{"formula": "amorphous GaZnO_x (Ga/Zn = 2/1)", "case": "Zn atom (neighbours O at 1.89, 1.98, 2.01 and 2.18 Å; nearest metal Zn at 2.92 Å; 4.2 Å from the defect) at an O vacancy holding one H (charge 0; as H on metal; the missing O was bonded to 2 Ga and 1 Zn; nearest metals Ga at 1.8 Å, Ga at 1.8 Å, Zn at 2.2 Å, Ga at 3.0 Å and Zn at 3.1 Å)", "xc": "LAK on r2SCAN geometries", "remark": "not checked against measurements; a learned potential made the glass; the isotropic part lacks core polarization; this form is never the stable one in HSE06", "isotropic ⁶⁷Zn hyperfine coupling constant [MHz]": 15.3, "⁶⁷Zn hyperfine principal value (smallest in magnitude) [MHz]": 14.3, "⁶⁷Zn hyperfine principal value (intermediate in magnitude) [MHz]": 15.6, "⁶⁷Zn hyperfine principal value (largest in magnitude) [MHz]": 16.0}